We ran r2SCAN meta-GGA on orthorhombic Mg2Pd4CdTl intermetallic (space group Pbam, #55) and found that its bulk modulus B is 108 GPa.
We ran r2SCAN+rVV10 on CrAsO4 (space group Pnma) and found that its bulk modulus B is 112 GPa.